formula & space group & system & theory & remark & result \\
\hline
In2GaAlN4 & P3m1 & -0.8% biaxial strain in the (0001) plane & GLLB-SC & - & theoretical band gap 1.27 eV \\
TaSi & Cmmm & - & PET-MAD-S 1.6 (machine-learned potential) & - & volume 15.7 Å³/atom \\
Li2NdIn & Fm-3m & - & DFT (PBE) & not the ground state & volume 22.2 Å³/atom \\
LiNiSn2 & P-3m1 & - & DFT (PBE) & without LO-TO splitting & highest zone-center phonon 340 cm-1 \\